First-principles data

Q: What does r²SCAN give for As$_6$Ca$_5$Ga$_2$ (Pbam)?
A: The density is 4.22 g/cm³, the energy above competing phases is -16 meV/atom and the cohesive energy is 3.69 eV/atom.
As measured, it has a density of 4.218 g/cm³ (orthorhombic, X-ray density).

Task: estimate the GGA-PBEsol result for Au$_2$SrZn$_3$ (P6/mmm).
Answer: density 9.90 g/cm³, energy above competing phases 5 meV/atom and states at Fermi level 0.43 per eV per atom

Q: What does r²SCAN give for Sr3PdBi2 (Pnma)?
A: The density is 6.47 g/cm³, the energy above competing phases is -19 meV/atom and the cohesive energy is 3.35 eV/atom.

Task: estimate the r²SCAN result for InScZr$_2$ (I4/mmm).
Answer: density 6.31 g/cm³, energy above competing phases 30 meV/atom, cohesive energy 4.75 eV/atom and states at Fermi level 0.74 per eV per atom

Q: What does r²SCAN give for BaO$_6$Te$_2$ (Cmcm)?
A: The density is 6.12 g/cm³, the energy above competing phases is -21 meV/atom and the cohesive energy is 4.30 eV/atom.

Task: estimate the r²SCAN result for Ca$_2$O$_3$Sr (P$\bar{3}$m1).
Answer: density 4.02 g/cm³, energy above competing phases 25 meV/atom and cohesive energy 5.53 eV/atom

Q: What does r²SCAN give for C$_3$La$_2$N$_6$ (C2/m)?
A: The density is 4.00 g/cm³, the energy above competing phases is -335 meV/atom and the cohesive energy is 6.33 eV/atom.

Q: What does r2SCAN+rVV10 give for Ca$_4$N$_2$S (Cmcm)?
A: The density is 2.80 g/cm³, the energy above competing phases is 12 meV/atom and the cohesive energy is 4.49 eV/atom.

Q: What does r2SCAN+rVV10 give for Ta2Cu (I4/mcm)?
A: The density is 14.99 g/cm³, the energy above competing phases is 29 meV/atom, the cohesive energy is 6.91 eV/atom and the states at Fermi level is 0.61 per eV per atom.

Task: estimate the r²SCAN result for TaIr (Pmma).
Answer: density 19.55 g/cm³, energy above competing phases 10 meV/atom, cohesive energy 8.18 eV/atom and states at Fermi level 0.71 per eV per atom

Q: What does r²SCAN give for AlGeLa$_3$ (Fmmm)?
A: The density is 5.99 g/cm³, the energy above competing phases is 44 meV/atom, the cohesive energy is 4.46 eV/atom and the states at Fermi level is 0.55 per eV per atom.

Task: estimate the r²SCAN result for Al$_2$Ta (I4$_1$/amd).
Answer: density 8.16 g/cm³, energy above competing phases 87 meV/atom, cohesive energy 5.32 eV/atom and states at Fermi level 0.31 per eV per atom

Task: estimate the r²SCAN result for Ba2Zn3As2O2 (I4/mmm).
Answer: density 6.27 g/cm³, energy above competing phases 6 meV/atom and cohesive energy 3.68 eV/atom

Task: estimate the r²SCAN result for Heusler AlCu$_2$Ti.
Answer: density 6.27 g/cm³, energy above competing phases -21 meV/atom, cohesive energy 4.35 eV/atom and states at Fermi level 0.40 per eV per atom

Q: What does r²SCAN give for Ti6N (P-31m)?
A: The density is 4.65 g/cm³, the energy above competing phases is 22 meV/atom, the cohesive energy is 5.30 eV/atom and the states at Fermi level is 0.75 per eV per atom.

Q: What does r²SCAN give for FeNi$_3$Se$_4$ (P$\bar{3}$m1)?
A: The density is 6.90 g/cm³, the energy above competing phases is 43 meV/atom, the cohesive energy is 3.91 eV/atom and the states at Fermi level is 0.26 per eV per atom.

Task: estimate the r²SCAN result for N$_2$Ti$_5$ (C2/c).
Answer: density 4.83 g/cm³, energy above competing phases 30 meV/atom, cohesive energy 5.93 eV/atom and states at Fermi level 0.52 per eV per atom

Task: estimate the r²SCAN result for Ti2NbGa (Cmcm).
Answer: density 6.55 g/cm³, energy above competing phases -7 meV/atom, cohesive energy 5.02 eV/atom and states at Fermi level 0.78 per eV per atom

Task: estimate the r²SCAN result for Cd4Te2SeS (I-4).
Answer: density 5.48 g/cm³, energy above competing phases 16 meV/atom and cohesive energy 2.45 eV/atom

Q: What does r²SCAN give for MnAl3 (I4/mmm) (no spin)?
A: The density is 4.16 g/cm³, the cohesive energy is 3.52 eV/atom and the states at Fermi level is 1.255 per eV per atom.
As measured, MnAl3 (phase not stated) has a density of 3.896 g/cm³ (X-ray).

Q: What does r²SCAN give for beta-Ga$_2$O$_3$ (C2/m) (spin polarization neglected)?
A: The density is 5.93 g/cm³ and the cohesive energy is 4.93 eV/atom.
In the lab, Ga2O3 (β, C2/m) shows a density of 5.9 g/cm³. In the lab, Ga2O3 (β, monoclinic, C2/m) shows a cohesive energy of 4.9031 eV per atom (0 K).

Q: What does r²SCAN give for InHf3N2 (P63/mmc)?
A: The density is 12.56 g/cm³, the energy above competing phases is 27 meV/atom, the cohesive energy is 6.60 eV/atom and the states at Fermi level is 0.39 per eV per atom.

Task: estimate the r²SCAN result for BiGa$_2$La$_5$ (I4/mcm).
Answer: density 6.80 g/cm³, energy above competing phases 4 meV/atom, cohesive energy 4.16 eV/atom and states at Fermi level 0.71 per eV per atom

Q: What does r²SCAN give for Co$_3$Mn$_2$Si (P6$_3$/mmc)?
A: The density is 7.16 g/cm³, the energy above competing phases is 119 meV/atom, the cohesive energy is 4.47 eV/atom and the states at Fermi level is 0.56 per eV per atom.